DFT results

Task: estimate the r2SCAN+D3(BJ) result for MoSnS2Se2 (P-6m2) (remark: without LO-TO splitting).
Answer: top zone-centre optical mode 415 cm-1

Q: What does DFT-PBEsol give for CoCu2 (C2/m)?
A: The total magnetic moment per atom is 0.53 μ_B/atom.

Task: estimate the HISS result for Rb3La3S3Te2Se (Cm) (on the lattice of K3La3S3Te2Se).
Answer: calculated band gap 2.87 eV

Task: estimate the DFT-r2SCAN result for the strontium vanadium nickel arsenide SrVNiAs2 (I-4m2) (remark: without LO-TO splitting).
Answer: top zone-centre optical mode 317 cm-1

Task: estimate the RPA@r2SCAN result for Nb2Co (Fmmm) (remark: doubtful: it includes the strain energy of another functional's geometry).
Answer: ΔEf 0.03 eV atom⁻¹

Q: What does rigid-ion Morse (force field) give for the calcium magnesium oxide CaMgO2 (P4/nmm)?
A: The cell volume per atom is 13.0 Å³/atom.

Task: estimate the PET-OMat-S (machine-learned potential) result for Nb3Cu2Al (P4/mmm) (remark: without LO-TO splitting).
Answer: top zone-centre optical mode 311 cm-1

Q: What does SevenNet-l3i5 (machine-learned potential) give for Ti2CoAl2 intermetallic (P-1)?
A: The cell volume per atom is 14.6 Å³/atom.

Q: What does DFT-PBEsol give for Ta2NbIr (Ama2)?
A: The ΔEf is -0.46 eV atom⁻¹.

Task: estimate the rigid-ion Morse (force field) result for rutile SnO2 (P42/mnm) (uniaxial strain ∥ [001]: -3%, transverse dimensions constant) (remark: without LO-TO splitting).
Answer: top zone-centre optical mode 889 cm-1
As measured, unstrained SnO2 (rutile, P42/mnm) has a highest zone-centre phonon of 782 cm⁻¹ (single crystal, B2g, Raman active).

Q: What does HISS+SOC give for Nb2Al3 intermetallic (Fdd2)?
A: The calculated band gap is 0.00 eV.

Q: What does PBEsol+SOC give for TaVRu2 intermetallic (P4/mmm)?
A: The D(E) averaged from about 0.2 eV below to about 0.2 eV above EF is 1.536 states/eV per atom.

Task: estimate the PET-MAD-S 1.6 (machine-learned potential) result for the lead titanium fluoride PbTiF6 (Fm-3m) (at the lattice parameters of CaTiF6) (remark: without LO-TO splitting).
Answer: top zone-centre optical mode 737 cm-1

Q: What does SevenNet-l3i5 (machine-learned potential) give for V3Nb intermetallic (P4/mmm)?
A: The GH is 40.75 GPa, the Young's modulus E in the Hill approximation is 113.7 GPa, the elastic stiffness constant C11 is 230.6 GPa, the elastic stiffness constant C12 is 164.9 GPa, the elastic stiffness constant C13 is 143.4 GPa and the elastic stiffness constant C33 is 254.1 GPa.

Task: estimate the DFT-PBEsol result for KNaAsH (P3m1) (remark: without LO-TO splitting).
Answer: top zone-centre optical mode 1864 cm-1

Q: What does DFT-r2SCAN give for In3AlP3As (Amm2) (at the lattice parameters of Ga3AlP3As)?
A: The calculated Eg^dir is 1.724 eV.

Q: What does DFT (LDA) give for cubic GaSb (+1.5% (110) biaxial strain)?
A: The cell volume per atom is 28.4 Å³/atom.

Q: What does r2SCAN+D3(BJ)+SOC give for the zinc mercury tin arsenide ZnHgSn2As4 (I-4)?
A: The mixing energy relative to HgSnAs2 and ZnSnAs2 in the I-42d structure is 4.676 meV atom⁻¹.

Q: What does HSE06+D3(BJ) give for MoSbBi (I4/mmm)?
A: The calculated band gap is 0.00 eV.

Q: What does DFT-PBEsol give for NbRhCu4 intermetallic (F-43m) (under 3 GPa)?
A: The lowest zone-centre optic mode frequency (negative when imaginary) is 100.8 cm-1.

Task: estimate the HSE12s result for the tin lead silicide SnPbSi (Imm2).
Answer: cell volume per atom 31.1 Å³/atom

Task: estimate the DFT-r2SCAN result for the aluminum selenide Al2Se5 (I4/m).
Answer: ΔEf -0.67 eV atom⁻¹

Q: What does PBEsol+DMFT give for the cadmium mercury manganese oxide CdHg2Mn2O5 (R3m) (at the lattice parameters of CdHg2Zn2O5)?
A: The largest screened d-shell local moment in the paramagnetic phase is 4.771 Bohr magnetons and the largest instantaneous d-electron local moment is 4.794 Bohr magnetons.

Q: What does DFT-r2SCAN give for the sodium silver oxide NaAgO (Cmme)?
A: The electron effective mass is 1.13 m0.